normal-density amorphous SiO₂ generated by bond switching, one HF molecule, most favorable site in one cell, center to nearest glass atom 2.49 Å before insertion, shortest contact after insertion 1.62 Å for H–O, no thermal motion; r2SCAN+rVV10 (remark: the glass is a bond-switching model); harmonic wavenumber ν̃ of the highest-frequency guest mode in a rigid glass matrix: 3430 cm-1; harmonic vibrational frequency of the guest's 2nd highest mode with the glass atoms frozen: 810 cm-1; 3rd highest harmonic frequency of the guest (host atoms fixed): 660 cm-1; ω_harm of the guest (4th highest mode, fixed host): 230 cm-1; ω_harm of the guest (5th highest mode, fixed host): 90 cm-1; ω_harm of the guest (6th highest mode, fixed host): 70 cm-1
Ta₃N₅ in non-crystalline form, one He atom, at one cell's bottleneck, in a ring of 5 Ta and 5 N atoms, centred 1.91 Å from the nearest atom of the undisturbed glass, closest contact He to Ta 2.10 Å, at the transition state; r2SCAN+rVV10 (remark: a learned potential made the glass; bonds of the glass change); harmonic wavenumber ν̃ of the highest-frequency guest mode in a rigid glass matrix: 710 cm-1; harmonic vibrational frequency of the guest's 2nd highest mode with the glass atoms frozen: 450 cm-1
GeS₂ in non-crystalline form, one CO2 molecule, at the transition state in the bottleneck of one simulation cell, centered 2.53 Å from the nearest atom of the unperturbed glass, shortest contact O···S 2.82 Å; r2SCAN+rVV10 (remark: a learned potential made the glass); ω_harm of the guest (7th highest mode, fixed host): 140 cm-1; ω_harm of the guest (8th highest mode, fixed host): 60 cm-1
GeO₂ in non-crystalline form, one Ar atom, most favorable site in one cell, center to nearest glass atom 3.15 Å before insertion, shortest contact after insertion 3.17 Å for Ar–O, no thermal motion; r2SCAN+rVV10 (remark: a learned potential made the glass); harmonic wavenumber ν̃ of the highest-frequency guest mode in a rigid glass matrix: 70 cm-1; harmonic vibrational frequency of the guest's 2nd highest mode with the glass atoms frozen: 40 cm-1; 3rd highest harmonic frequency of the guest (host atoms fixed): 30 cm-1
GeSe in non-crystalline form, one He atom, most favorable site in one cell, center to nearest glass atom 2.89 Å before insertion, shortest contact after insertion 2.93 Å for He–Se, no thermal motion; r2SCAN+rVV10 (remark: a learned potential made the glass); harmonic wavenumber ν̃ of the highest-frequency guest mode in a rigid glass matrix: 260 cm-1; harmonic vibrational frequency of the guest's 2nd highest mode with the glass atoms frozen: 160 cm-1; 3rd highest harmonic frequency of the guest (host atoms fixed): 110 cm-1
As₂Se₃ in non-crystalline form, one H2O molecule, at the transition state in the bottleneck of one simulation cell, centered 2.43 Å from the nearest atom of the unperturbed glass, shortest contact H···Se 2.66 Å; r2SCAN+rVV10 (remark: a learned potential made the glass; a lower path may be missing); ω_harm of the guest (7th highest mode, fixed host): 170 cm-1; ω_harm of the guest (8th highest mode, fixed host): 170 cm-1
amorphous HfAl2O5, one H2 molecule, at one cell's bottleneck, centred 1.61 Å from the nearest atom of the undisturbed glass, closest contact H to O 1.74 Å, at the transition state; r2SCAN+rVV10 (remark: a learned potential made the glass; bonds of the glass change; for the intact gas, which may also react with the glass; one of the path's saddles is unconfirmed, so the barrier may be too low); harmonic wavenumber ν̃ of the highest-frequency guest mode in a rigid glass matrix: 4190 cm-1; harmonic vibrational frequency of the guest's 2nd highest mode with the glass atoms frozen: 1120 cm-1; 3rd highest harmonic frequency of the guest (host atoms fixed): 900 cm-1; ω_harm of the guest (4th highest mode, fixed host): 830 cm-1; ω_harm of the guest (5th highest mode, fixed host): 740 cm-1
ZrSiO₄ in non-crystalline form, one H2 molecule, at one cell's bottleneck, in a ring of 5 Zr, 4 Si and 9 O atoms, centred 2.04 Å from the nearest atom of the undisturbed glass, closest contact H to O 2.17 Å, at the transition state; r2SCAN+rVV10 (remark: a learned potential made the glass); harmonic wavenumber ν̃ of the highest-frequency guest mode in a rigid glass matrix: 4440 cm-1; harmonic vibrational frequency of the guest's 2nd highest mode with the glass atoms frozen: 880 cm-1; 3rd highest harmonic frequency of the guest (host atoms fixed): 660 cm-1; ω_harm of the guest (4th highest mode, fixed host): 530 cm-1; ω_harm of the guest (5th highest mode, fixed host): 330 cm-1
amorphous Y2Si2O7, one Ar atom, at one cell's lowest site, centred 2.52 Å from the nearest atom of the undisturbed glass, closest contact Ar to O 2.70 Å, at rest; r2SCAN+rVV10 (remark: a learned potential made the glass); harmonic wavenumber ν̃ of the highest-frequency guest mode in a rigid glass matrix: 200 cm-1; harmonic vibrational frequency of the guest's 2nd highest mode with the glass atoms frozen: 160 cm-1; 3rd highest harmonic frequency of the guest (host atoms fixed): 90 cm-1
Ga₂O₃ in non-crystalline form, one triplet O2 molecule, most favorable site in one cell, center to nearest glass atom 2.59 Å before insertion, shortest contact after insertion 2.58 Å for O–O, no thermal motion; r2SCAN+rVV10 (remark: a learned potential made the glass; the search can miss sites where the gas takes an electron or reacts); harmonic wavenumber ν̃ of the highest-frequency guest mode in a rigid glass matrix: 1600 cm-1; harmonic vibrational frequency of the guest's 2nd highest mode with the glass atoms frozen: 200 cm-1; 3rd highest harmonic frequency of the guest (host atoms fixed): 160 cm-1; ω_harm of the guest (4th highest mode, fixed host): 160 cm-1; ω_harm of the guest (5th highest mode, fixed host): 120 cm-1; ω_harm of the guest (6th highest mode, fixed host): 80 cm-1
Al₃O₃N in non-crystalline form, one Kr atom, at one cell's bottleneck, in a ring of 5 Al, 3 N and 2 O atoms, centred 1.85 Å from the nearest atom of the undisturbed glass, closest contact Kr to Al 2.33 Å, at the transition state; r2SCAN+rVV10 (remark: a learned potential made the glass; bonds of the glass change; a lower path may be missing); harmonic wavenumber ν̃ of the highest-frequency guest mode in a rigid glass matrix: 300 cm-1; harmonic vibrational frequency of the guest's 2nd highest mode with the glass atoms frozen: 190 cm-1
amorphous SiOₓ with x = 1.75 (modelled as Si40O70), one N2 molecule, at one cell's lowest site, centred 3.4 Å from the nearest atom of the undisturbed glass, closest contact N to O 3.31 Å, at rest; r2SCAN+rVV10 (remark: the glass is a bond-switching model); harmonic wavenumber ν̃ of the highest-frequency guest mode in a rigid glass matrix: 2490 cm-1; harmonic vibrational frequency of the guest's 2nd highest mode with the glass atoms frozen: 80 cm-1; 3rd highest harmonic frequency of the guest (host atoms fixed): 50 cm-1; ω_harm of the guest (4th highest mode, fixed host): 40 cm-1
Zr₂Al₂O₇ in non-crystalline form, one H2 molecule, most favorable site in one cell, center to nearest glass atom 2.26 Å before insertion, shortest contact after insertion 2.01 Å for H–O, no thermal motion; r2SCAN+rVV10 (remark: a learned potential made the glass; for the intact gas, which may also react with the glass); harmonic wavenumber ν̃ of the highest-frequency guest mode in a rigid glass matrix: 4090 cm-1; harmonic vibrational frequency of the guest's 2nd highest mode with the glass atoms frozen: 860 cm-1; 3rd highest harmonic frequency of the guest (host atoms fixed): 730 cm-1; ω_harm of the guest (4th highest mode, fixed host): 660 cm-1; ω_harm of the guest (5th highest mode, fixed host): 580 cm-1; ω_harm of the guest (6th highest mode, fixed host): 460 cm-1
borosilicate glass with four B to 15 Si (modelled as Si30B8O72), one CO2 molecule, at one cell's lowest site, centred 2.8 Å from the nearest atom of the undisturbed glass, closest contact C to O 2.84 Å, at rest; r2SCAN+rVV10 (remark: the glass is a bond-switching model); harmonic wavenumber ν̃ of the highest-frequency guest mode in a rigid glass matrix: 2400 cm-1; harmonic vibrational frequency of the guest's 2nd highest mode with the glass atoms frozen: 1350 cm-1; 3rd highest harmonic frequency of the guest (host atoms fixed): 640 cm-1; ω_harm of the guest (4th highest mode, fixed host): 630 cm-1; ω_harm of the guest (5th highest mode, fixed host): 130 cm-1; ω_harm of the guest (6th highest mode, fixed host): 130 cm-1
CaMgSi₂O₆ in non-crystalline form, one H2O molecule, at the transition state in the bottleneck of one simulation cell, centered 1.93 Å from the nearest atom of the unperturbed glass, shortest contact H···O 1.53 Å; r2SCAN+rVV10 (remark: a learned potential made the glass; bonds of the glass change; for the intact gas, which may also react with the glass; a lower path may be missing); ω_harm of the guest (7th highest mode, fixed host): 400 cm-1; ω_harm of the guest (8th highest mode, fixed host): 340 cm-1
amorphous TiSi2O6, one Ar atom, at one cell's bottleneck, in a ring of 1 Ti, 7 Si and 8 O atoms, centred 1.75 Å from the nearest atom of the undisturbed glass, closest contact Ar to O 2.66 Å, at the transition state; r2SCAN+rVV10 (remark: a learned potential made the glass); harmonic wavenumber ν̃ of the highest-frequency guest mode in a rigid glass matrix: 240 cm-1; harmonic vibrational frequency of the guest's 2nd highest mode with the glass atoms frozen: 190 cm-1
Al₂SiO₅ in non-crystalline form, one Ne atom, most favorable site in one cell, center to nearest glass atom 2.54 Å before insertion, shortest contact after insertion 2.61 Å for Ne–O, no thermal motion; r2SCAN+rVV10 (remark: a learned potential made the glass); harmonic wavenumber ν̃ of the highest-frequency guest mode in a rigid glass matrix: 190 cm-1; harmonic vibrational frequency of the guest's 2nd highest mode with the glass atoms frozen: 140 cm-1; 3rd highest harmonic frequency of the guest (host atoms fixed): 110 cm-1